## cubic diamond (Fd-3m) with 0.781% substitution of C by N (dopant density 1.4×10²¹ cm⁻³), ordered doping, neutral 3m-symmetry centers, lattice parameters constrained to undoped r2SCAN values, excluding spin-orbit coupling
TASK on r²SCAN geometries results
remark: not checked against measurements
total magnetic moment per dopant: 1 μB
site-projected magnetic moment of N: 0.18 μB
spin magnetic moment on the atoms coordinating N: 0.43 μB

## IrI3 (Fddd, orthorhombic)
rev-vdW-DF2 results
energy change on transforming this structure into a C2/m polymorph: 0.002 eV atom⁻¹

## gaseous SbO2F⁺, doublet, cation of: fluorodioxoantimony
ωB97X-D3(BJ) results
Sb partial atomic charge (Hirshfeld): 1.27 e
minimum Hirshfeld charge on a single O atom: -0.19 e
Hirshfeld charge of the most positive oxygen atom: 0.02 e
F partial atomic charge (Hirshfeld): -0.10 e
Sb Hirshfeld spin population: 0.04
lowest Hirshfeld spin population among the oxygen atoms: -0.03

## ZnGaInO4 (P2/m, monoclinic), S incorporated on the O sublattice (S_O), cation-ordered model, O sublattice site surrounded by 1 Ga + 3 In at 2.15 Å on average, spin moment 1 μB at charge +1 and 0 μB at charge 0, higher-energy local minimum at charge +1
DD-r²SCAN results
remark: one charge is never the lowest (negative U); such values missed their lab check
vertical photoluminescence energy for electron capture at charge +1: 1.98 eV
vertical defect-to-conduction-band transition energy, initial charge 0: 3.87 eV
photon energy of vertical emission on hole capture at charge 0, if radiative: 0.22 eV
vertical optical transition energy for hole ionization at q = +1: 2.11 eV

## InP, H-vacancy pair (H_i–V_P), charge +2, atom: In with 3 P at 2.50 to 2.51 Å, 3.0 Å from the defect
HSE06 ΔSCF on r²SCAN geometries results
remark: such values missed their lab check, which had only other elements; one k-point can split like atoms by about 0.3 eV
change in indium 3d binding energy from its perfect-crystal value: 1.12 eV

## amorphous phase of In-Ga-Zn-O with 3:2:1 cation stoichiometry, In atom (neighbours O at 2.03, 2.05, 2.17, 2.21, 2.31 and 2.47 Å; nearest metal In at 3.07 Å; 4.82 Å from the defect) at an O vacancy (charge +1; the missing O was bonded to 2 In, 1 Ga and 1 Zn; nearest metals Ga at 2.0 Å, Zn at 2.5 Å, In at 2.7 Å, In at 3.1 Å and In at 3.6 Å)
HSE06 on r²SCAN geometries results
remark: not checked against measurements; a learned potential made the glass; it may ionize in a larger cell; this method's Ga and In couplings were 30 to 70% too small in two measured radicals; the isotropic part lacks core polarization; this form is never the stable one in HSE06
¹¹⁵In hyperfine tensor average (A_xx + A_yy + A_zz)/3: 171 MHz
¹¹⁵In A-tensor principal value (smallest by absolute value): 169 MHz
principal ¹¹⁵In hyperfine coupling constant of intermediate magnitude: 169 MHz
principal hyperfine parameter A_ii of ¹¹⁵In (largest in magnitude): 176 MHz

## Al (Fm-3m, cubic), defect pair formed by two off-centre F-on-Al substitutionals, 108-site supercell, 2.56 Å apart, on lattice sites 2.82 Å apart, sharing no host neighbours, one F beside 2 Al, one F beside 3 Al
RPBE on rescaled r²SCAN geometries results
remark: the same calculation in r2SCAN missed its lab check on indium's pairs in Cu and Ag; takes r2SCAN's k-mesh correction, which is too large for this functional; may include binding to the vacancy beside F; the interaction reaches far, so further shells and periodic images may matter
E_bind (> 0 attractive, < 0 repulsive): 0.777 eV

## Si dangling bond with mixed back-bonding (two C, one N) near nitrided-SiO2-covered 4H-SiC(11-20), 0.6 Å into the 4H-SiC from interface 1, total charge 0, reaction: Si-F + H2O → Si-OH + HF
r²SCAN+rVV10 + transition-state theory with a kT/h prefactor results
remark: one path at one site in one model; an end point may not be fully relaxed; the reactants have a lower arrangement; not checked against measurements
decadic logarithm of the forward rate constant in 1/s, corrected for zero-point energy, at 125 °C: 0.4
decadic logarithm of the forward rate constant in 1/s, corrected for zero-point energy, at 400 °C: 5.7

## Ge, Nb on a lattice site (Nb_Ge)
HSE06 results
nearest-neighbor Nb-Ge distance (charge state +1): 2.62 Å
displacement of Nb from the lattice site in charge state +1: 2.23 Å
nearest-neighbor Nb-Ge distance (charge state 0): 2.61 Å
displacement of Nb from the lattice site in charge state 0: 2.25 Å
nearest-neighbor Nb-Ge distance (charge state -1): 2.62 Å
displacement of Nb from the lattice site in charge state -1: 2.29 Å

## Mg-doped, O-deficient tetragonal ZrO2 (P42/nmc) with Mg on 6.25% of cation sites and compensating vacancies on 3.12% of O sites, film constrained in plane to the (111) net of the polar phase, biaxially strained by -2%, own lowest-energy orientation, alloy modeled by one Zr30Mg2O62 SQS
r²SCAN results
remark: not checked against measurements
ε_∞ (mean): 4.90

## gas-phase silylation Si(CH3)3(N(CH3)2) + SiH4 → CH3Si(CH3)2SiH3 + HN(CH3)2
ωB97M-V//ωB97X-D3(BJ) results
remark: not checked against measurements
molar reaction enthalpy Δ_rH at T = 298 K: 69.8 kJ mol⁻¹
ΔG of reaction at 100 °C and 1 bar: 59.7 kJ mol⁻¹
ΔG of reaction at 200 °C and 1 bar: 56.8 kJ mol⁻¹
ΔG of reaction at 300 °C and 1 bar: 53.8 kJ mol⁻¹
ΔG of reaction at 400 °C and 1 bar: 50.8 kJ mol⁻¹

## an isolated pair of neutral K and Tc atoms, lowest electronic state found
scalar-relativistic r²SCAN results
energy separation of the two lowest-lying electronic configurations found at an internuclear distance of 2.2 Å: 0.11 eV
energy separation of the two lowest-lying electronic configurations found at an internuclear distance of 2.4 Å: 0.36 eV
energy separation of the two lowest-lying electronic configurations found at an internuclear distance of 2.6 Å: 0.26 eV